DFT results

At the PET-OMat-S (machine-learned potential) level, the (100) surface plane of Ba2TiSe4 (space group I4/mmm) (t_film = 7.4 Å) shows a specific surface energy of 0.38 J/m2.